Relaxed structures from a DFT study of a vacancy of Ge next to interstitial H in GeO2 (P3121)

They can include metastable forms, forms that only their symmetry keeps from distorting, and reference structures, such as a clean host or a free molecule. Many lattices were held, and may come from another functional. Learned potentials proposed many of the starting structures, and made any amorphous part.

A supercell with the defect (41 Ge, 1 H and 84 O atoms, charge -3), relaxed in r2SCAN:
126
Lattice="-2.4936 4.3191 -11.3491 12.4682 -4.3191 0 -9.9746 -8.6383 0" pbc="T T T"
Ge 1.357 -6.261 -11.347
Ge -6.092 -1.995 -11.331
Ge -1.141 -1.921 -11.337
Ge -3.53 -6.487 -11.204
H -4.052 1.418 -11.12
O 7.548 0.599 -10.965
O -4.238 -4.82 -10.866
O -6.734 -0.442 -10.857
O -1.777 -0.389 -10.852
O 3.259 -0.424 -10.891
O 0.761 -4.703 -10.814
O -8.936 -4.658 -10.661
O 1.066 1.223 -10.084
O -3.921 1.349 -10.08
O 1.259 -7.316 -9.964
O -1.291 -3.001 -9.961
O 3.716 -3.027 -10.003
O -6.185 -3.01 -9.924
Ge 2.204 0.033 -9.567
Ge -2.861 0.109 -9.556
O -4.19 -7.052 -9.546
Ge -5.179 -4.389 -9.483
Ge -10.145 -4.307 -9.472
Ge -0.263 -4.311 -9.452
Ge 4.761 -4.318 -9.479
Ge 6.944 0.252 -9.375
O -3.78 -1.291 -8.977
O 1.218 -1.316 -9.006
O 6.154 -1.261 -8.971
O -1.294 -5.621 -8.934
O 3.733 -5.622 -8.935
O -1.275 3.096 -8.924
O -6.368 -5.464 -8.783
O 3.183 0.429 -8.156
O -1.851 -8.215 -8.054
O -4.167 -3.933 -8.098
O 0.733 -3.902 -8.064
O 5.751 -3.892 -8.098
O -1.858 0.471 -8.139
O -9.301 -3.869 -7.982
Ge -6.118 -6.699 -7.589
Ge -3.604 -2.357 -7.613
Ge 1.366 -2.338 -7.604
Ge 6.379 -2.334 -7.617
Ge -1.174 1.977 -7.603
Ge -1.176 -6.693 -7.546
Ge 3.862 -6.667 -7.533
O -1.949 -2.575 -7.07
O 3.027 -2.569 -7.117
O 8.011 -2.613 -7.075
O 0.467 1.684 -7.059
O 0.481 -6.904 -7.038
O -6.96 -2.592 -7.016
O -4.535 -7.036 -6.917
O 0.498 -10.338 -6.182
O -6.98 -6.127 -6.158
O -2.018 -6.029 -6.159
O 2.993 -5.955 -6.183
O -4.441 -1.723 -6.196
O 0.538 -1.68 -6.204
O 5.534 -1.707 -6.204
Ge -8.637 -6.308 -5.684
Ge 1.346 -6.224 -5.671
Ge 3.879 -1.951 -5.717
Ge 8.836 -1.994 -5.654
Ge -1.116 -1.924 -5.675
Ge -3.655 -6.297 -5.603
Ge 6.384 -6.254 -5.646
O 3.272 -9.051 -5.164
O 5.744 -4.715 -5.151
O -1.731 -0.382 -5.15
O 3.267 -0.409 -5.167
O -1.805 -9.102 -5.135
O -4.248 -4.73 -5.125
O 0.707 -4.691 -5.15
O 3.696 -3.073 -4.401
O -8.791 -7.382 -4.302
O 1.231 -7.313 -4.305
O 8.674 -3.082 -4.295
O -6.241 -3.001 -4.268
O -1.271 -2.988 -4.293
O -3.761 -7.352 -4.209
Ge 2.256 -8.635 -3.797
Ge 2.239 -0.036 -3.789
Ge -2.759 -8.701 -3.714
Ge 9.743 -4.358 -3.727
Ge -5.192 -4.285 -3.707
Ge -0.248 -4.277 -3.722
Ge 4.77 -4.283 -3.737
O 1.247 -9.964 -3.34
O -6.241 -5.621 -3.257
O -1.268 -5.62 -3.266
O 3.731 -5.617 -3.27
O 1.271 -1.396 -3.293
O -3.645 -1.41 -3.205
O 6.193 -1.34 -3.143
O -1.682 -8.254 -2.416
O -6.754 -8.234 -2.399
O 3.237 -8.219 -2.406
O 0.824 -3.959 -2.387
O 5.881 -3.966 -2.441
O 10.749 -3.857 -2.402
O -4.21 -3.937 -2.332
Ge 1.68 -2.492 -1.954
Ge 1.293 -10.925 -1.853
Ge -6.106 -6.696 -1.883
Ge -1.103 -6.702 -1.893
Ge 3.864 -6.673 -1.882
O 3.415 -2.822 -1.768
Ge -3.355 -2.458 -1.768
Ge 6.31 -2.412 -1.717
O 2.966 -11.183 -1.37
O -4.464 -6.976 -1.359
O 5.507 -6.962 -1.386
O 0.558 -6.899 -1.404
O -1.794 -2.783 -1.244
O 7.953 -2.706 -1.235
O 0.391 -10.029 -0.675
O -1.953 -6.072 -0.505
O 8.062 -6.076 -0.507
O -6.967 -6.015 -0.518
O 3.016 -6.026 -0.492
O 1.665 -1.794 -0.362
O 5.374 -1.782 -0.404
Ge 3.568 -1.963 -0.127
Ge 6.418 -6.281 -0.046

A supercell with the defect (23 Ge, 1 H and 48 O atoms, charge -3), relaxed in r2SCAN:
72
Lattice="0 -8.6383 -5.6746 0 8.6383 -5.6746 9.9746 0 5.6746" pbc="T T T"
Ge 2.335 0.036 -9.476
O 1.198 -1.188 -8.958
O 0.566 -3.794 -8.154
O 3.155 0.455 -7.977
Ge 1.297 -2.306 -7.633
Ge 3.918 1.934 -7.453
O 2.942 -2.604 -7.129
O 0.472 1.704 -7.04
O 5.507 1.546 -6.906
O 5.537 -1.859 -6.212
O 0.491 -1.663 -6.206
O 2.99 2.621 -6.131
Ge 3.885 -2.025 -5.77
Ge 1.38 -6.218 -5.688
Ge 1.334 2.362 -5.655
Ge 6.478 2.134 -5.514
O 7.542 0.563 -5.255
O 3.325 -0.463 -5.176
O 5.726 3.783 -5.239
O 0.731 3.908 -5.175
O 0.756 -4.68 -5.136
O 8.587 -2.93 -4.495
O 3.627 -3.137 -4.433
O 3.623 5.518 -4.432
O 1.274 -7.303 -4.325
O 1.216 1.214 -4.335
O 5.787 1.585 -3.867
Ge 4.739 4.289 -3.896
Ge 2.301 -0.051 -3.815
Ge 4.74 -4.295 -3.743
Ge 6.914 0.23 -3.665
O 1.315 -1.398 -3.3
O 8.71 3.034 -3.263
O 3.782 -5.641 -3.173
O 6.077 -1.238 -3.231
O 3.59 3.112 -3.217
O 5.923 -3.894 -2.534
O 5.691 4.684 -2.476
O 0.833 -3.95 -2.393
O 3.234 0.42 -2.409
O 8.12 0.439 -2.376
Ge 1.735 -2.504 -1.981
Ge 8.806 -6.547 -1.894
Ge 3.894 1.979 -1.934
Ge 8.797 1.963 -1.873
O 3.469 -2.822 -1.788
Ge 6.249 -2.319 -1.844
Ge 6.563 6.094 -1.835
O 7.942 -2.48 -1.387
O 0.5 1.838 -1.398
O 8.125 5.758 -1.31
O 5.459 1.6 -1.25
O 7.9 -5.727 -0.661
O 3.032 2.614 -0.523
O 7.958 2.599 -0.478
O 1.709 -1.823 -0.382
O 5.402 -1.748 -0.447
Ge 3.605 -1.981 -0.115
Ge 8.816 -1.9 -0.001
Ge 6.325 2.321 0.085
H 8.406 5.713 0.144
O 5.672 3.866 0.514
O 8.236 -0.36 0.573
O 3.556 -0.361 0.71
O 8.712 -2.981 1.377
O 6.224 1.301 1.5
Ge 9.588 4.445 1.753
Ge 9.739 -4.271 1.936
Ge 7.263 -0.019 2.007
O 8.712 3.02 2.296
O 6.319 -1.373 2.506
O 8.311 0.484 3.3

A supercell with the defect (23 Ge, 1 H and 48 O atoms, charge -3), relaxed in HSE06:
72
Lattice="0 -8.6383 -5.6746 0 8.6383 -5.6746 9.9746 0 5.6746" pbc="T T T"
Ge 2.342 0.025 -9.48
O 1.217 -1.184 -8.939
O 0.573 -3.781 -8.171
O 3.164 0.468 -8.002
Ge 1.292 -2.307 -7.633
Ge 3.913 1.932 -7.456
O 2.919 -2.603 -7.11
O 0.454 1.709 -7.024
O 5.483 1.546 -6.89
O 5.508 -1.872 -6.235
O 0.47 -1.683 -6.221
O 2.97 2.602 -6.151
Ge 3.875 -2.038 -5.769
Ge 1.371 -6.233 -5.687
Ge 1.331 2.348 -5.655
Ge 6.465 2.122 -5.516
O 7.523 0.558 -5.26
O 3.314 -0.495 -5.163
O 5.724 3.763 -5.23
O 0.731 3.876 -5.156
O 0.766 -4.71 -5.106
O 8.611 -2.944 -4.504
O 3.642 5.501 -4.456
O 3.649 -3.151 -4.442
O 1.232 1.198 -4.352
O 1.292 -7.328 -4.345
O 5.804 1.583 -3.867
Ge 4.747 4.284 -3.902
Ge 2.301 -0.057 -3.816
Ge 4.749 -4.298 -3.742
Ge 6.923 0.236 -3.669
O 1.322 -1.385 -3.277
O 3.805 -5.63 -3.152
O 6.106 -1.224 -3.222
O 8.731 3.045 -3.24
O 3.614 3.116 -3.212
O 5.913 -3.864 -2.545
O 5.693 4.705 -2.501
O 0.826 -3.921 -2.396
O 3.235 0.438 -2.433
O 8.127 0.46 -2.397
Ge 1.727 -2.494 -1.971
Ge 8.793 -6.544 -1.892
Ge 3.884 1.982 -1.939
Ge 8.795 1.967 -1.871
O 3.452 -2.806 -1.79
Ge 6.246 -2.307 -1.848
Ge 6.554 6.098 -1.836
O 7.92 -2.475 -1.368
O 0.47 1.845 -1.378
O 8.099 5.761 -1.296
O 5.436 1.618 -1.246
O 7.876 -5.75 -0.668
O 5.384 -1.748 -0.47
O 3.003 2.601 -0.548
O 7.936 2.577 -0.491
O 1.711 -1.836 -0.375
Ge 3.603 -1.992 -0.119
Ge 8.811 -1.916 0
Ge 6.317 2.307 0.08
H 8.41 5.705 0.145
O 5.675 3.837 0.535
O 8.244 -0.389 0.589
O 3.546 -0.389 0.714
O 8.732 -3.003 1.359
O 6.239 1.276 1.474
Ge 9.598 4.438 1.754
Ge 9.749 -4.274 1.943
Ge 7.272 -0.025 2.003
O 8.721 3.036 2.318
O 6.34 -1.365 2.519
O 8.307 0.503 3.282

A supercell with the defect (23 Ge, 1 H and 48 O atoms, charge -3), relaxed in PBEsol:
72
Lattice="0 -8.6383 -5.6746 0 8.6383 -5.6746 9.9746 0 5.6746" pbc="T T T"
Ge 2.341 0.036 -9.476
O 1.191 -1.194 -8.977
O 0.544 -3.802 -8.149
O 3.149 0.446 -7.962
Ge 1.288 -2.311 -7.643
Ge 3.913 1.933 -7.444
O 2.941 -2.619 -7.143
O 0.477 1.703 -7.039
O 5.512 1.54 -6.912
O 5.529 -1.852 -6.203
O 0.503 -1.654 -6.201
O 2.999 2.619 -6.105
Ge 3.869 -2.029 -5.773
Ge 1.392 -6.227 -5.694
Ge 1.332 2.363 -5.642
Ge 6.472 2.142 -5.512
O 5.726 3.799 -5.252
O 0.773 -4.674 -5.151
O 3.327 -0.45 -5.196
O 7.531 0.583 -5.231
O 0.745 3.921 -5.173
O 8.565 -2.941 -4.536
O 3.606 -3.131 -4.42
O 3.623 5.526 -4.415
O 1.268 -7.301 -4.316
O 1.201 1.209 -4.32
Ge 4.74 4.286 -3.894
Ge 2.307 -0.052 -3.822
O 5.753 1.608 -3.85
Ge 4.733 -4.285 -3.724
Ge 6.893 0.258 -3.634
O 1.323 -1.412 -3.318
O 8.709 3.04 -3.266
O 3.767 -5.638 -3.166
O 6.067 -1.229 -3.231
O 3.572 3.124 -3.211
O 5.953 -3.898 -2.539
O 5.703 4.665 -2.467
O 0.84 -3.956 -2.382
O 3.25 0.404 -2.411
O 8.112 0.449 -2.349
Ge 1.772 -2.514 -2
Ge 8.808 -6.541 -1.892
Ge 3.911 1.973 -1.946
Ge 8.796 1.981 -1.86
O 3.506 -2.853 -1.794
Ge 6.255 -2.313 -1.843
Ge 6.549 6.095 -1.829
O 7.955 -2.477 -1.393
O 0.509 1.824 -1.406
O 5.478 1.585 -1.252
O 8.115 5.769 -1.281
O 7.902 -5.71 -0.658
O 3.052 2.596 -0.518
O 7.96 2.634 -0.464
O 1.74 -1.812 -0.403
O 5.42 -1.741 -0.433
Ge 3.622 -1.981 -0.112
Ge 8.823 -1.898 0.003
H 8.359 5.706 0.035
Ge 6.322 2.327 0.096
O 5.648 3.872 0.512
O 8.25 -0.347 0.577
O 3.577 -0.353 0.719
O 8.718 -2.976 1.392
O 6.222 1.304 1.515
Ge 9.565 4.455 1.739
Ge 9.758 -4.274 1.929
Ge 7.273 -0.017 2.017
O 8.713 3 2.279
O 6.324 -1.384 2.497
O 8.309 0.473 3.332

A supercell with the defect (23 Ge, 1 H and 48 O atoms, charge -3), relaxed in RPBE:
72
Lattice="0 -8.6383 -5.6746 0 8.6383 -5.6746 9.9746 0 5.6746" pbc="T T T"
Ge 2.304 0.054 -9.471
O 1.134 -1.174 -8.965
O 0.593 -3.824 -8.136
O 3.149 0.424 -7.948
Ge 1.305 -2.301 -7.629
Ge 3.928 1.927 -7.455
O 2.98 -2.597 -7.161
O 0.516 1.684 -7.069
O 5.542 1.527 -6.937
O 5.564 -1.81 -6.167
O 0.517 -1.647 -6.172
O 3.026 2.652 -6.108
Ge 3.887 -1.999 -5.761
Ge 1.386 -6.194 -5.69
Ge 1.344 2.385 -5.658
Ge 6.511 2.131 -5.521
O 7.602 0.522 -5.291
O 0.756 -4.625 -5.168
O 3.311 -0.422 -5.166
O 5.759 3.812 -5.247
O 0.746 3.963 -5.21
O 8.595 -2.86 -4.48
O 3.585 -3.136 -4.428
O 3.607 5.536 -4.39
O 1.215 -7.277 -4.307
O 1.168 1.248 -4.309
O 5.815 1.56 -3.875
Ge 4.759 4.298 -3.883
Ge 4.727 -4.304 -3.756
Ge 2.258 -0.04 -3.793
Ge 6.953 0.181 -3.696
O 1.225 -1.379 -3.286
O 6.06 -1.276 -3.261
O 8.679 3.013 -3.302
O 3.741 -5.664 -3.207
O 3.581 3.105 -3.221
O 5.908 -3.948 -2.503
O 0.819 -3.976 -2.373
O 3.216 0.393 -2.366
O 8.171 0.371 -2.383
O 5.726 4.66 -2.437
Ge 8.838 -6.552 -1.918
Ge 1.675 -2.482 -1.944
Ge 8.818 1.934 -1.897
Ge 3.899 1.972 -1.918
O 3.436 -2.798 -1.776
Ge 6.247 -2.34 -1.839
Ge 6.582 6.119 -1.816
O 7.97 -2.521 -1.418
O 0.556 1.823 -1.437
O 5.483 1.555 -1.25
O 8.171 5.834 -1.298
O 7.951 -5.706 -0.661
O 7.993 2.62 -0.492
O 3.068 2.651 -0.484
O 5.425 -1.738 -0.42
O 1.646 -1.793 -0.335
Ge 3.595 -1.962 -0.098
Ge 8.811 -1.898 -0.008
Ge 6.346 2.332 0.08
H 8.425 5.785 0.143
O 8.216 -0.331 0.532
O 5.698 3.907 0.485
O 3.556 -0.309 0.707
O 8.656 -2.968 1.4
O 6.217 1.339 1.534
Ge 9.591 4.478 1.746
Ge 9.721 -4.266 1.93
Ge 7.261 -0.015 2.008
O 8.695 3.028 2.26
O 6.269 -1.36 2.499
O 8.368 0.443 3.296
